Calculated properties

- stibnite antimony sulfide (No. 62), S-site F, substitutional on Wyckoff letter c (multiplicity 4), antimony coordination number 3, mean neighbour distance 2.75 Å: DD-RSH-CAM distance from the F atom to its nearest neighbour, Sb (charge +1) 1.96 Å, displacement of the F atom from the lattice site (charge +1) 0.60 Å, distance from the F atom to its nearest neighbour, Sb (charge -1) 1.97 Å, displacement of the F atom from the lattice site (charge -1) 1.08 Å